- Ge1 Pt1 Ru1 Si1 (#26): GGA-PBEsol ΘD (elastic) 389.4 K
- Ga1 Ge1 Na1 S3 Se1 (#1): r²SCAN (remark: without LO-TO splitting) highest phonon wavenumber at q = 0 (without LO–TO splitting) 394 cm-1